AM05 predicts that ScTiCo4 (F-43m) has a density of states within about 0.2 eV of the Fermi energy of 1.126 states/eV per atom. SOGGA predicts that NbGe2 (Fddd) has a density of states within about 0.2 eV of the Fermi energy of 0.445 states/eV per atom. WC gives La2Ru4ZnSn3 (P-4m2) a density of states within about 0.2 eV of the Fermi energy of 0.488 states/eV per atom. PBEsol+D3 predicts that In2GaAs2Sb (P-3m1) (+3.38% shear strain between [0001] and [1-100]) has a density of states within about 0.2 eV of the Fermi energy of 0.478 states/eV per atom. r2SCAN+rVV10 gives Ag3Cu (P63/mmc) a density of states within about 0.2 eV of the Fermi energy of 0.291 states/eV per atom. DFT (PBEsol) predicts that ZrAgZn (P-6m2) (remark: doubtful) has a density of states within about 0.2 eV of the Fermi energy of 0.591 states/eV per atom. hybrid DFT (HSE06) gives Nb2Pt (I4/mcm) (+1.6% biaxial strain in the (001) plane) a density of states within about 0.2 eV of the Fermi energy of 0.660 states/eV per atom, an E_strain of 12.96 meV/atom and a mean biaxial stress (tension positive) of 7.258 GPa. hybrid DFT (HSE06) predicts that YRhPt (Imma) has a density of states within about 0.2 eV of the Fermi energy of 0.690 states/eV per atom. HSEsol gives Hf5BN4 (I4/m) (at 1.5 GPa) a density of states within about 0.2 eV of the Fermi energy of 0.208 states/eV per atom. r2SCAN-L gives MgSc2Au (Fm-3m) a density of states within about 0.2 eV of the Fermi energy of 0.736 states/eV per atom and an avg. Fermi velocity vF of 3.547 10⁵ m/s. r2SCAN-L gives Al4N2PAs (P3m1) a density of states within about 0.2 eV of the Fermi energy of 0.051 states/eV per atom. DFT-LDA predicts that ZrNiZnAl (P-6m2) has a density of states within about 0.2 eV of the Fermi energy of 0.337 states/eV per atom. DFT (PBEsol) gives Ti2PtPd3 (Pmm2) a density of states within about 0.2 eV of the Fermi energy of 0.730 states/eV per atom, a polycrystalline shear modulus in the Voigt-Reuss-Hill approximation of 56.35 GPa, an E_VRH of 154.4 GPa, an unscreened plasma energy averaged over polarisation directions of 4.176 eV, a bulk resistivity × MFP, directional mean of 11.30 10⁻¹⁶ Ω m² and an isotropic Poisson ratio (VRH) of 0.370. hybrid DFT (HSE06) predicts that MoWGe4 (Cmmm) (at 3 GPa) has a density of states within about 0.2 eV of the Fermi energy of 0.077 states/eV per atom. DFT-LDA predicts that TaV2N3 (R32) has a density of states within about 0.2 eV of the Fermi energy of 0.128 states/eV per atom. r2SCAN-L gives HfNb2TaC4 (Pmmm) a density of states within about 0.2 eV of the Fermi energy of 0.355 states/eV per atom. DFT-LDA gives Ba2CoAuN (P4/mmm) a density of states within about 0.2 eV of the Fermi energy of 0.434 states/eV per atom. MS-B86bl gives ScRhNi2 (P4/mmm) a density of states within about 0.2 eV of the Fermi energy of 0.749 states/eV per atom, an avg. Fermi velocity vF of 3.488 10⁵ m/s, an electron spin polarization in an energy window around EF of -21.96 % and a maximum site-projected spin moment of 0.483 Bohr magnetons. DFT (r2SCAN) gives Re3Ru5 (P-6m2) a density of states within about 0.2 eV of the Fermi energy of 0.692 states/eV per atom. r2SCAN+SOC predicts that Ca3Mg (Pm-3m) has a density of states within about 0.2 eV of the Fermi energy of 1.056 states/eV per atom. N12 predicts that Ag2Pd3Zn (P4/mmm) has a density of states within about 0.2 eV of the Fermi energy of 0.290 states/eV per atom. DFT-LDA predicts that Ga4AlAs2Bi3 (Imm2) (on the lattice of Ga4AlAs2Sb3) has a density of states within about 0.2 eV of the Fermi energy of 0.025 states/eV per atom. DFT (r2SCAN) gives LaRu2GeP (I4mm) (+2% isotropic strain within the (001) plane) a density of states within about 0.2 eV of the Fermi energy of 0.398 states/eV per atom, an E_strain of 13.19 meV/atom and a mean biaxial stress (tension positive) of 5.876 GPa. LDA (VWN) predicts that TiC (P-6m2) has a density of states within about 0.2 eV of the Fermi energy of 0.219 states/eV per atom and an avg. Fermi velocity vF of 2.591 10⁵ m/s. BEEF-vdW gives Rh2PdZn3 (P4/mmm) (at 12 GPa) a density of states within about 0.2 eV of the Fermi energy of 0.394 states/eV per atom. DFT (r2SCAN) predicts that Hf4AlN2Te (P-6m2) has a density of states within about 0.2 eV of the Fermi energy of 0.369 states/eV per atom. LDA (VWN) predicts that SrAl2GaSi (I4mm) has a density of states within about 0.2 eV of the Fermi energy of 0.464 states/eV per atom. PBEsol+D3 gives LaAl2Si2 (P-3m1) (+3% isotropic strain within the (0001) plane) a density of states within about 0.2 eV of the Fermi energy of 0.374 states/eV per atom, an E_strain of 13.72 meV/atom and a mean biaxial stress (tension positive) of 3.420 GPa. DFT-LDA predicts that MgTaCo2 (P4/mmm) has a density of states within about 0.2 eV of the Fermi energy of 0.924 states/eV per atom, an avg. Fermi velocity vF of 2.555 10⁵ m/s, an electron spin polarization in an energy window around EF of 1.50 % and a maximum site-projected spin moment of 0.059 Bohr magnetons. HSE12s gives dhcp Pd (P63/mmc) a density of states within about 0.2 eV of the Fermi energy of 1.433 states/eV per atom and an avg. Fermi velocity vF of 2.988 10⁵ m/s. TM gives CaLaNiCu (Amm2) a density of states within about 0.2 eV of the Fermi energy of 0.778 states/eV per atom and an avg. Fermi velocity vF of 3.322 10⁵ m/s. hybrid DFT (HSE06) gives HfRhPtGa (I-4m2) a density of states within about 0.2 eV of the Fermi energy of 0.098 states/eV per atom.